DFT results

[LAK with a full core hole on r2SCAN geometries] amorphous InGaO_x (In/Ga = 1/5), O atom (neighbours Ga at 1.84 Å (which has 4 O), Ga at 1.85 Å (4 O), In at 2.19 Å (6 O)), defect-free, quenched sample 8, 1 eV broadening, energy scale calibrated to ZnO's measured peak (remark: such values missed their lab check; a learned potential made the glass): O K-edge XANES onset energy at σ = 0.25 Mb = 532.68 eV, centre of gravity of the oxygen K-edge X-ray absorption spectrum over 528–548 eV = 538.64 eV, 1st peak energy in O K-XANES (of 2 peaks) = 534.4 eV, O K-edge photoabsorption peak location (no. 2 of 2) = 538.1 eV
[LAK with a full core hole on r2SCAN geometries] amorphous In2O3, O atom (of a hydroxyl; neighbours In at 2.22 Å (which has 5 O), In at 2.30 Å (6 O), In at 2.38 Å (6 O); H at 0.980 Å; 0.98 Å from the defect) at interstitial H (charge +1; as a hydroxyl; nearest metals In at 2.4 Å, In at 2.6 Å, In at 2.7 Å, In at 2.9 Å and In at 3.0 Å), 1 eV broadening, energy scale calibrated to ZnO's measured peak (remark: such values missed their lab check; a learned potential made the glass): O K-edge XANES onset energy at σ = 0.25 Mb = 533.08 eV, centre of gravity of the oxygen K-edge X-ray absorption spectrum over 528–548 eV = 539.18 eV, 1st peak energy in O K-XANES (of 2 peaks) = 535.7 eV, O K-edge photoabsorption peak location (no. 2 of 2) = 546.4 eV
[r2SCAN with half a core hole] amorphous InGaO_x (In/Ga = 2/1), O atom (neighbours Ga at 2.07 Å (which has 5 O), In at 2.15 Å (6 O), In at 2.23 Å (5 O), In at 2.30 Å (6 O)), defect-free, quenched sample 5, 1 eV broadening, energy scale calibrated to ZnO's measured peak (remark: such values missed their lab check; a learned potential made the glass): O K-edge XANES onset energy at σ = 0.25 Mb = 531.69 eV, centre of gravity of the oxygen K-edge X-ray absorption spectrum over 528–548 eV = 538.32 eV, 1st peak energy in O K-XANES (of 2 peaks) = 534.2 eV, O K-edge photoabsorption peak location (no. 2 of 2) = 539.4 eV
[r2SCAN with half a core hole] amorphous Ga-Zn oxide (Ga:Zn = 1:2), O atom (neighbours Ga at 1.86 Å (which has 4 O), Zn at 1.88 Å (4 O), Zn at 2.00 Å (4 O)), defect-free, quenched sample 2, 1 eV broadening, energy scale calibrated to ZnO's measured peak (remark: such values missed their lab check; a learned potential made the glass): O K-edge XANES onset energy at σ = 0.25 Mb = 532.35 eV, centre of gravity of the oxygen K-edge X-ray absorption spectrum over 528–548 eV = 538.90 eV, 1st peak energy in O K-XANES (of 2 peaks) = 536.5 eV, O K-edge photoabsorption peak location (no. 2 of 2) = 543.0 eV
[r2SCAN with a full core hole] amorphous GaZnO_x (Ga/Zn = 5/1), O atom (neighbours Ga at 1.81 Å (which has 4 O), Ga at 1.83 Å (4 O), Ga at 2.23 Å (5 O)), defect-free, quenched sample 6, 1 eV broadening, energy scale calibrated to ZnO's measured peak (remark: such values missed their lab check; a learned potential made the glass): O K-edge XANES onset energy at σ = 0.25 Mb = 532.18 eV, centre of gravity of the oxygen K-edge X-ray absorption spectrum over 528–548 eV = 538.55 eV, 1st peak energy in O K-XANES (of 3 peaks) = 534.2 eV, O K-edge photoabsorption peak location (no. 2 of 3) = 536.3 eV, O K-edge XAS peak energy E_peak (3rd of 3) = 538.2 eV
[LAK with a full core hole on r2SCAN geometries] amorphous InZnO_x (In/Zn = 1/5), O atom (neighbours Zn at 1.92 Å (which has 4 O), Zn at 1.94 Å (4 O), Zn at 2.04 Å (4 O), Zn at 2.11 Å (5 O)), defect-free, quenched sample 5, 1 eV broadening, energy scale calibrated to ZnO's measured peak (remark: such values missed their lab check; a learned potential made the glass): O K-edge XANES onset energy at σ = 0.25 Mb = 531.88 eV, centre of gravity of the oxygen K-edge X-ray absorption spectrum over 528–548 eV = 538.57 eV, 1st peak energy in O K-XANES (of 2 peaks) = 534.0 eV, O K-edge photoabsorption peak location (no. 2 of 2) = 545.8 eV
[r2SCAN with a full core hole] amorphous InZnO_x (In/Zn = 5/1), O atom (of a hydroxyl; neighbours In at 2.26 Å (which has 5 O), In at 2.26 Å (6 O), In at 2.30 Å (5 O); H at 1.020 Å; 1.02 Å from the defect) at interstitial H (charge +1; as a hydroxyl; nearest metals In at 2.6 Å, In at 2.6 Å, In at 2.6 Å, In at 2.8 Å and Zn at 2.8 Å), 1 eV broadening, energy scale calibrated to ZnO's measured peak (remark: such values missed their lab check; a learned potential made the glass; includes a lasting rearrangement of the glass): O K-edge XANES onset energy at σ = 0.25 Mb = 532.80 eV, centre of gravity of the oxygen K-edge X-ray absorption spectrum over 528–548 eV = 539.23 eV, 1st peak energy in O K-XANES (of 3 peaks) = 534.2 eV, O K-edge photoabsorption peak location (no. 2 of 3) = 539.2 eV, O K-edge XAS peak energy E_peak (3rd of 3) = 545.8 eV
[r2SCAN with a full core hole] amorphous Ga-Zn oxide (Ga:Zn = 2:1), O atom (neighbours Ga at 1.85 Å (which has 4 O), Ga at 1.87 Å (4 O), Ga at 1.97 Å (5 O)) (the higher in binding energy of 2 such), defect-free, quenched sample 3, 1 eV broadening, energy scale calibrated to ZnO's measured peak (remark: such values missed their lab check; a learned potential made the glass): O K-edge XANES onset energy at σ = 0.25 Mb = 533.12 eV, centre of gravity of the oxygen K-edge X-ray absorption spectrum over 528–548 eV = 538.58 eV, 1st peak energy in O K-XANES (of 2 peaks) = 535.3 eV, O K-edge photoabsorption peak location (no. 2 of 2) = 538.5 eV
[r2SCAN with a full core hole] amorphous Ga2O3, O atom (neighbours Ga at 1.83 Å (which has 4 O), Ga at 1.86 Å (4 O), Ga at 1.92 Å (5 O)), defect-free, quenched sample 5, 1 eV broadening, energy scale calibrated to ZnO's measured peak (remark: such values missed their lab check; a learned potential made the glass): O K-edge XANES onset energy at σ = 0.25 Mb = 533.29 eV, centre of gravity of the oxygen K-edge X-ray absorption spectrum over 528–548 eV = 538.79 eV, 1st peak energy in O K-XANES (of 2 peaks) = 535.7 eV, O K-edge photoabsorption peak location (no. 2 of 2) = 537.8 eV